CsSe₃ (space group P1̄), uniaxial strain ε = +1.6% along [001]
functional: HSE06 hybrid DFT
calculated smallest direct gap: 1.847 eV

TaGeSb (space group P4/nmm)
functional: PET-OMat-S (machine-learned potential)
energy of formation: -0.19 eV/atom

Ba₃Sr₅Ti₈O₂₄ (space group P4/mmm), +3% (110) biaxial strain, out-of-plane dimension fixed
functional: DFT (PBEsol)
calculated smallest direct gap: 1.874 eV

KAu2PO4 (space group I-42m)
functional: r2SCAN meta-GGA
density of states within about 0.2 eV of the Fermi level: 0.062 states/eV per atom

MnS2 (space group R-3m)
functional: r2SCAN meta-GGA
net moment: 1.00 μB/atom

Pt₅FeZn₄ (space group P4/mmm)
functional: MS0
net moment: 0.37 μB/atom

In₂GaAlO₆ (space group Cm)
functional: r2SCAN meta-GGA
energy of formation: -2.15 eV/atom

cubic perovskite barium ruthenate
functional: vdW-DF-C09
remark: doubtful
energy of formation: -2.21 eV/atom